{"formula": "TaMoS₂Te₂", "sg": "P6̄m2", "case": "uniaxial [0001] strain of +1.6%", "xc": "SCAN", "density of states within about 0.2 eV of the Fermi energy [states/eV per atom]": 0.672}
{"formula": "BiO₂", "sg": "P4₂/mnm", "xc": "DFT (LDA)", "density of states within about 0.2 eV of the Fermi energy [states/eV per atom]": 0.384}
{"formula": "delafossite PdCoO₂", "sg": "R3̄m", "xc": "DFT-PBE", "remark": "doubtful", "density of states within about 0.2 eV of the Fermi energy [states/eV per atom]": 0.203}
{"formula": "ordered Sr₀.₅Ca₀.₅CuO₂", "sg": "I4/mmm", "case": "biaxial ε_∥ = +1%, (001) plane", "xc": "DFT-PBE", "density of states within about 0.2 eV of the Fermi energy [states/eV per atom]": 0.196, "energy difference ΔE with respect to the unstrained lattice [meV/atom]": 2.351}
{"formula": "NbS2", "case": "sheet, +6% biaxial strain in its plane", "xc": "DFT-PBE", "density of states within about 0.2 eV of the Fermi energy [states/eV per atom]": 1.080, "energy difference ΔE with respect to the unstrained lattice [meV/atom]": 96.99, "average in-plane stress (tensile positive) [N/m]": 6.905}
{"formula": "Ta₃MoVC₅", "sg": "R3m", "case": "biaxial ε_∥ = +0.5%, (112̄0) plane", "xc": "DFT-PBE", "density of states within about 0.2 eV of the Fermi energy [states/eV per atom]": 0.453, "energy difference ΔE with respect to the unstrained lattice [meV/atom]": 1.058, "average of the two in-plane principal stresses (tension taken as positive) [GPa]": 3.185}
{"formula": "NbMo", "sg": "Cmm2", "case": "biaxial ε_∥ = -1%, (001) plane", "xc": "DFT-PBEsol", "density of states within about 0.2 eV of the Fermi energy [states/eV per atom]": 0.625, "energy difference ΔE with respect to the unstrained lattice [meV/atom]": 3.670, "average of the two in-plane principal stresses (tension taken as positive) [GPa]": -3.530}
{"formula": "Ge₂VSbTe₅", "sg": "P3m1", "xc": "DFT (LDA)", "density of states within about 0.2 eV of the Fermi energy [states/eV per atom]": 0.462, "spin polarisation near the Fermi level [%]": 92.48, "largest atomic spin magnetic moment [Bohr magnetons]": 2.024}
{"formula": "IrRh", "sg": "P-3m1", "case": "on the lattice of IrPt", "xc": "vdW-DF-cx", "density of states within about 0.2 eV of the Fermi energy [states/eV per atom]": 1.536}
{"formula": "NiRu", "sg": "Pm3̄m", "case": "pressure: 1.5 GPa", "xc": "DFT-PBE", "density of states within about 0.2 eV of the Fermi energy [states/eV per atom]": 1.178, "mean Fermi velocity ⟨v_F⟩ [10⁵ m/s]": 4.160}
{"formula": "LaPd₃B", "sg": "Pm3̄m", "case": "pressure: 8 GPa", "xc": "DFT-PBEsol", "density of states within about 0.2 eV of the Fermi energy [states/eV per atom]": 0.893}
{"formula": "Ge₂SbGaTe₅", "sg": "P3m1", "case": "biaxial ε_∥ = +1.6%, (0001) plane", "xc": "DFT (LDA)", "remark": "doubtful", "density of states within about 0.2 eV of the Fermi energy [states/eV per atom]": 0.243}
{"formula": "Ga₂Al₂N₃Sb", "sg": "Pm", "case": "biaxial ε_∥ = -1.5%, (001) plane", "xc": "DFT-PBEsol", "density of states within about 0.2 eV of the Fermi energy [states/eV per atom]": 0.094, "energy difference ΔE with respect to the unstrained lattice [meV/atom]": 5.326, "average of the two in-plane principal stresses (tension taken as positive) [GPa]": -3.944}
{"formula": "Ni2Ge", "sg": "P63/mmc", "case": "at 10 GPa", "xc": "DFT-r2SCAN", "density of states within about 0.2 eV of the Fermi energy [states/eV per atom]": 0.553}
{"formula": "face-centered cubic Mo", "xc": "DFT-PBEsol", "density of states within about 0.2 eV of the Fermi energy [states/eV per atom]": 1.274, "mean Fermi velocity ⟨v_F⟩ [10⁵ m/s]": 5.368}
{"formula": "δ-TiN", "case": "pressure: 6 GPa", "xc": "DFT-PBEsol", "density of states within about 0.2 eV of the Fermi energy [states/eV per atom]": 0.390, "mean Fermi velocity ⟨v_F⟩ [10⁵ m/s]": 7.518, "polarization-averaged intraband plasma energy [eV]": 8.047, "directionally averaged resistivity–mean free path product [10⁻¹⁶ Ω m²]": 5.887, "observed": "TiN (Fm-3m) at ambient pressure: plasma energy = 7 eV"}
{"formula": "Ag₂Cu₃Al₃", "sg": "C2/m", "case": "pressure: 6 GPa", "xc": "LAK", "density of states within about 0.2 eV of the Fermi energy [states/eV per atom]": 0.211}
{"formula": "Co4C2AsCl", "sg": "P-6m2", "xc": "DFT-PBEsol", "density of states within about 0.2 eV of the Fermi energy [states/eV per atom]": 0.482}
{"formula": "ScZnAuC₂", "sg": "P4̄m2", "xc": "WC", "density of states within about 0.2 eV of the Fermi energy [states/eV per atom]": 0.672}
{"formula": "PbGe₉", "sg": "Imm2", "xc": "DFT-r2SCAN", "remark": "doubtful", "density of states within about 0.2 eV of the Fermi energy [states/eV per atom]": 0.035}
{"formula": "BaPtCd", "sg": "P6̄m2", "xc": "DFT-PBEsol", "density of states within about 0.2 eV of the Fermi energy [states/eV per atom]": 0.363, "mean Fermi velocity ⟨v_F⟩ [10⁵ m/s]": 5.655, "G_VRH [GPa]": 9.04, "Young's modulus E in the Hill approximation [GPa]": 25.62, "stiffness matrix element C11 [GPa]": 88.40, "stiffness matrix element C12 [GPa]": 84.65}
{"formula": "MgBNi₃", "sg": "Pm3̄m", "xc": "revTPSS", "density of states within about 0.2 eV of the Fermi energy [states/eV per atom]": 0.740}
{"formula": "InBAsSb", "sg": "Pmm2", "case": "biaxial ε_∥ = +0.5%, (001) plane", "xc": "DFT-PBEsol", "density of states within about 0.2 eV of the Fermi energy [states/eV per atom]": 0.403, "mean Fermi velocity ⟨v_F⟩ [10⁵ m/s]": 6.655, "energy difference ΔE with respect to the unstrained lattice [meV/atom]": 0.325, "average of the two in-plane principal stresses (tension taken as positive) [GPa]": 0.393}
{"formula": "alpha-MnTe", "sg": "P63/mmc", "case": "-3% biaxial strain in the (0001) plane", "xc": "DFT (LDA)", "remark": "doubtful", "density of states within about 0.2 eV of the Fermi energy [states/eV per atom]": 0.245}